{"formula": "reaction [Al(H2O)6]³⁺ + H2PO2⁻ ⇌ [Al(H2PO2)(H2O)5]²⁺ + H2O in aqueous solution", "case": "ligand, in any protonation state: hypophosphite", "xc": "PBE0-D3(BJ)/SMD//B3LYP-D4 with 12 explicit outer waters", "remark": "the same calculation in ωB97M-V/SMD missed its lab check; the method's mean absolute error on like measurements is 2.2 log units", "log10 of the stability constant at 25 °C": 4.5}
{"formula": "bixbyite indium sesquioxide", "case": "copper interstitial, q = +1", "xc": "PBEsol (partly with r2SCAN force constants) + T-matrix", "remark": "not checked against measurements; the defect's scattering is probably a little low; a weak resonance can come from the cell's size; rough, as an atom is too loosely held to be harmonic", "frequency of resonant phonon scattering [THz]": 1.1}